SnAs in I4mm, (100) surface, 9.9 Å film by WC -> density of states within about 0.2 eV of the Fermi level 0.581 states/eV per atom
WMnFeAl(110) surface in F-43m, 4.1 Å thick by GGA-PBEsol -> density of states within about 0.2 eV of the Fermi level 1.141 states/eV per atom, spin polarisation near the Fermi level -18.56 %, largest spin moment on one atom 1.688 μB
Hf2S3 in C2/m, (010) surface, 10.6 Å film by r²SCAN -> density of states within about 0.2 eV of the Fermi level 0.436 states/eV per atom
Mn3Co in Fm-3m, (110) surface, 7.9 Å film by HSE -> density of states within about 0.2 eV of the Fermi level 0.275 states/eV per atom, spin polarisation near the Fermi level -4.93 %, largest spin moment on one atom 4.226 μB
Ti10Sn7(10-11) surface in P-31m, 8.7 Å thick by HISS -> density of states within about 0.2 eV of the Fermi level 0.547 states/eV per atom
TiNbGe2Si2 in C2 by r2SCAN+rVV10 -> density of states within about 0.2 eV of the Fermi level 0.274 states/eV per atom
IrCuZnGa(100) surface in I-4m2, 7.6 Å thick by vdW-DF-C09 -> density of states within about 0.2 eV of the Fermi level 0.398 states/eV per atom
Mg4PdZn2 in R-3m by HSE -> density of states within about 0.2 eV of the Fermi level 0.272 states/eV per atom
Sc2ZnGa(110) surface in Fm-3m, 7.0 Å thick by r²SCAN -> density of states within about 0.2 eV of the Fermi level 0.817 states/eV per atom
Sc5Ag4In(110) surface in P4/mmm, 4.8 Å thick by HSE -> density of states within about 0.2 eV of the Fermi level 0.764 states/eV per atom
MoPd5, (10-10)-oriented film, approximately 8 Å in thickness, {11-20}-oriented in the parent hexagonal frame, platinum in place of the outermost palladium by SCAN+rVV10 -> density of states within about 0.2 eV of the Fermi level 1.020 states/eV per atom
SnSi3C2Ge2 in Fmm2, (110) surface, 7.4 Å film by GGA-PBEsol -> density of states within about 0.2 eV of the Fermi level 0.210 states/eV per atom
WAl, (001)-oriented film, thickness ~11 Å, Ni replacing the outermost Al atoms by r²SCAN (remark: doubtful) -> density of states within about 0.2 eV of the Fermi level 0.676 states/eV per atom
Ru5PdGa6(001) surface in Immm, 19.1 Å thick by HSE -> density of states within about 0.2 eV of the Fermi level 0.350 states/eV per atom
Zr2ZnAl, (010) film, about 8 Å thick (on the ordered crystal's own axes), with Ga for the outermost Al by r²SCAN -> density of states within about 0.2 eV of the Fermi level 1.033 states/eV per atom
FePd4(110) surface in I4/m, 4.3 Å thick by r2SCAN+SOC -> density of states within about 0.2 eV of the Fermi level 1.008 states/eV per atom, largest spin moment on one atom 3.533 μB, largest orbital moment on one atom, in size 0.043 μB
fcc iridium(311) surface, 13.9 Å thick by v2-sregTM -> density of states within about 0.2 eV of the Fermi level 1.128 states/eV per atom
Hf5Zn in P4/mmm by r2SCAN-L -> density of states within about 0.2 eV of the Fermi level 1.119 states/eV per atom
Y3Pd2Al in P4/mmm, (110) surface, 4.9 Å film by AM05 -> density of states within about 0.2 eV of the Fermi level 0.633 states/eV per atom
Ca2PtAu in P21/m by r2SCAN+SOC -> density of states within about 0.2 eV of the Fermi level 0.347 states/eV per atom
Ti2Co2Cu(101) surface in P4/mbm, 10.5 Å thick by GGA-PBEsol -> density of states within about 0.2 eV of the Fermi level 0.762 states/eV per atom
CuZn2Al, (100)-oriented film, thickness ≈ 9 Å, indices referred to the ordered cell, Ga substituted for the outermost Al by r²SCAN (remark: doubtful) -> density of states within about 0.2 eV of the Fermi level 0.287 states/eV per atom
Y4AgAl3(110) surface in P4/mmm, 12.6 Å thick by r²SCAN -> density of states within about 0.2 eV of the Fermi level 0.642 states/eV per atom
TiNb3C3(11-20) surface in R3m, 7.7 Å thick by GGA-PBEsol -> density of states within about 0.2 eV of the Fermi level 0.694 states/eV per atom
Ta5WC6 in C2/m, (100) surface, 14.1 Å film by r²SCAN -> density of states within about 0.2 eV of the Fermi level 0.282 states/eV per atom
layered perovskite distrontium ruthenate by v2-sregTM -> density of states within about 0.2 eV of the Fermi level 0.515 states/eV per atom
TaSSe in R3m, 2D slab, number of layers: 2 by r2SCAN+D3(BJ) -> density of states within about 0.2 eV of the Fermi level 0.768 states/eV per atom
Nb3CN2 in P21, (010) surface, 15.6 Å film by r²SCAN -> density of states within about 0.2 eV of the Fermi level 0.354 states/eV per atom
Nb4InTe4Se4(001) surface in F-43m, 16.5 Å thick by HSE -> density of states within about 0.2 eV of the Fermi level 0.317 states/eV per atom
TiSe2 in R-3m, sheet, 2 layers by LDA -> density of states within about 0.2 eV of the Fermi level 0.303 states/eV per atom
CaY2Te3, (010)-oriented film, thickness ~9 Å, Pb replacing the outermost Ca atoms by rMS-RPBEl -> density of states within about 0.2 eV of the Fermi level 0.666 states/eV per atom
Ta2CoSi2(100) surface in C2/m, 8.4 Å thick by r²SCAN -> density of states within about 0.2 eV of the Fermi level 0.534 states/eV per atom